{"compound": "orthorhombic C₃H₂₀N₄S₁₀", "space_group": "Fmm2, orthorhombic", "system": "external pressure of 1 GPa", "method": "r²SCAN+rVV10", "cell volume per atom [Å³/atom]": 12.6}